La3N4ORu (space group I4/mcm, tetragonal); r2SCAN+rVV10; volumetric mass density: 7.27 g/cm³; energy above the convex hull of competing phases: 78 meV atom⁻¹; atomization energy per atom: 6.12 eV atom⁻¹; density of states at the Fermi level: 0.40 per eV per atom
LaO4Ta (space group P21/c, monoclinic); DFT (r2SCAN); ΔEf: -3.48 eV atom⁻¹
BiGaSe2 (space group R-3m, rhombohedral); r2SCAN+rVV10; net transport spin polarization along the majority-spin direction: 0.00 %; root mean square Fermi velocity: 12.35 10⁵ m/s; smallest principal value of the plasma frequency tensor: 1.02 eV; ρ × λ: 30.1 10⁻¹⁶ Ω m²; (ρλ)_min (best transport axis): 20.4 10⁻¹⁶ Ω m²; ρλ along the worst axis: 570.1 10⁻¹⁶ Ω m²
AsBO3 (space group Pna21, orthorhombic); DFT (r2SCAN); volumetric mass density: 3.24 g/cm³; atomization energy per atom: 5.36 eV atom⁻¹